DFT results

1. the aqueous cleavage of the Si-C bond of Si(OH)2F-CH3 (a cluster model of a low-k organosilicate) by NH2O⁻, 3 further explicit waters, etchant at 1 mol/L, associative path: LC-ωPBE-D3(BJ)/SMD//B3LYP-D4 (remark: this method missed its lab check; the change with temperature is unreliable; B3LYP-D4 and ωB97M-V disagree, so the saddle may be misplaced) log10 of the Eyring rate constant per bond (s⁻¹) at 80 °C and 1 M etchant -9.1
2. Cd-Se bond breaking by acid hydrolysis (H3O⁺, aqueous) in the Cd(OH)(H2O)2-SeH cluster model of CdSe, with 3 extra water molecules treated explicitly, 1 mol L⁻¹ etchant, via hydrolysis: ωB97M-V/C-PCM//B3LYP-D4 (remark: this method missed its lab check; the change with temperature is unreliable; a structure keeps a stray imaginary mode; the metal has fewer neighbors than in many solids, so may react far more easily than its film; the metal may hold too few waters; ωB97M-V's barriers on metals are below measured ones) log10 of the Eyring rate constant per bond (s⁻¹) at 80 °C and 1 M etchant 4.9, log10 of the Eyring rate constant per bond (s⁻¹) at 160 °C and 1 M etchant 6.4
3. the aqueous cleavage of the Sn-N bond of Sn(OH)3-NHSn(OH)3 (a cluster model of the oxidised surface of a nitride of Sn) by H2O2 (keeping its O-O bond), 3 further explicit waters, etchant at 1 mol/L, a path on which the metal first binds the new group: r2SCAN-D4/SMD//B3LYP-D4 (remark: this method missed its lab check; the change with temperature is unreliable; the metal has fewer neighbors than in many solids, so may react far more easily than its film; the metal may hold too few waters; ωB97M-V's barriers on metals are below measured ones; forms with a further bridge, which can be much lower, were left out) log10 of the Eyring rate constant per bond (s⁻¹) at 80 °C and 1 M etchant 4.3
4. hydrolysis of B-N in B(NH2)2-NHB(NH2)2 (boron nitride cluster model) by H2O, H3PO4-assisted, in aqueous solution, 3 additional explicit H₂O, etchant at 1 mol L⁻¹, associative reaction path: PBE0-D3(BJ)/SMD//B3LYP-D4 (remark: this method missed its lab check; the change with temperature is unreliable; probably overstates the barrier, as another protonated group would leave first) log10 of the Eyring rate constant per bond (s⁻¹) at 80 °C and 1 M etchant 3.3, log10 of the Eyring rate constant per bond (s⁻¹) at 160 °C and 1 M etchant 5.1